Computed values

Crystal  Symmetry  Method  Hole mass (harmonic mean over directions) [m_e]
SrCs2Ge2Se4  C2/m, monoclinic  PBEsol+D3(BJ)  0.550